DFT results

Crystal & Case & Functional & Remark & Result \\
\hline
Pca2₁ HfO$_2$ with 3.12% Pb on cation sites, compensated by vacancies on 1.56% of O sites & unstressed, one Hf$_{31}$PbO$_{63}$ special quasi-random structure, single-domain, long axis labelled 1, positive 3 along the polarization relative to the fluorite parent phase & DFT-PBEsol & not checked against measurements & elastic constant C44 87 GPa; elastic constant C55 86 GPa; elastic constant C66 120 GPa \\
bcc Mo(110) / 4 atomic planes of fcc Ir(111) / bcc Mo(110) junction & written from the bottom layer up, lattice-matched with 14:15:14 surface cells, strains up to 1.5%, close-packed rows misoriented by 11° at the lower interface and 11° at the upper & PBEsol + Landauer transport & the same calculation in r2SCAN missed its lab check on sharp joins of pure metals; an idealized interface & specific resistance 1.58 fΩ m²; mean electron reflection probability 65.5 %; Landauer conductance per area 0.4160 ×10¹⁵ S/m² \\